## orthorhombic Fe₅Ir₆Ga (space group Cmmm, No. 65), 193Ir Mössbauer parameters
r²SCAN results
mean isomer shift against Ir metal: -0.20 mm/s

## rhombohedral Zn₂FeRh₃O₈ (space group R3̄m, No. 166)
HSE results
theoretical least direct gap: 2.77 eV

## orthorhombic Y₂Mo₃O₁₂ (space group Pbcn, No. 60)
r²SCAN results
elastic constant (C11): 37.8 GPa
elastic constant (C12): 9.9 GPa
elastic constant (C13): 9.3 GPa
elastic constant (C22): 72.5 GPa
elastic constant (C23): 44.2 GPa
elastic constant (C33): 72.9 GPa

## La2Ni4AsP3 (space group P-4m2)
r²SCAN results
nearest neighbours (Ni–As): 2.34 Å
nearest neighbours (Ni–P): 2.34 Å
nearest neighbours (La–Ni): 3.07 Å

## tetragonal La₂Pd₄ZnGe₃ (space group P4̄m2, No. 115)
r²SCAN results
width of hyperbolic range: 0.00 eV
mean interband ε2 from 800 to 2500 nm: 33

## monoclinic CsUO₂(SeO₃)Cl (space group P2₁/c, No. 14)
r²SCAN results
elastic constant (C44): 9.8 GPa
elastic constant (C55): 6.7 GPa
elastic constant (C66): 7.0 GPa
elastic constant (C15): 3.5 GPa
elastic constant (C25): 1.1 GPa
elastic constant (C35): 1.4 GPa

## rhombohedral K₂RuW₃O₁₂ (space group R3̄m, No. 166)
HSE results
theoretical band gap: 1.49 eV

## orthorhombic Ag₂SbS₃ (space group Immm, No. 71)
r²SCAN results
resistivity times mean free path along worst axis: 38.3 ×10⁻¹⁶ Ω m²

## monoclinic Tl₃Ce₂MnS₆ (space group C2/m, No. 12)
r2SCAN+rVV10 results
mean Bader basin volume (Tl): 29.5 Å³
mean Bader basin volume (Ce): 19.1 Å³
mean Bader basin volume (Mn): 12.4 Å³
mean Bader basin volume (S): 28.1 Å³

## La8Mg2Ag (space group C2/m)
r²SCAN results
resistivity times mean free path along worst axis: 27.9 ×10⁻¹⁶ Ω m²

## monoclinic Rb₄PaNp₃O₁₂ (space group C2/m, No. 12)
r²SCAN results
formation energy: -3.05 eV/atom

## AuCu3-type LuPt₃
r²SCAN results
reflectance (450 nm): 65 %
reflectance (550 nm): 56 %
reflectance (633 nm): 46 %
reflectance (650 nm): 46 %

## tetragonal ScIr₂Zn (space group P4/mmm, No. 123)
r²SCAN results
plasma frequency: 5.20 eV
rms Fermi velocity: 5.31 ×10⁵ m/s
resistivity times mean free path: 10.1 ×10⁻¹⁶ Ω m²
lowest plasma frequency: 4.31 eV
highest plasma frequency: 5.59 eV
resistivity times mean free path along best axis: 8.96 ×10⁻¹⁶ Ω m²

## Ca2Zn3In5 (space group Ibam)
r²SCAN results
formation energy: -0.33 eV/atom

## tetragonal Ru₂AlSn (space group P4/mmm, No. 123)
r²SCAN results
mean Bader charge (Ru): -1.34 e
mean Bader charge (Al): 1.98 e
mean Bader charge (Sn): 0.70 e

## orthorhombic Zr₆Co₅Rh (space group Cmmm, No. 65)
r²SCAN results
field gradient Vzz (Rh): -0.97 ×10²¹ V/m²
field gradient's asymmetry (Rh): 0.08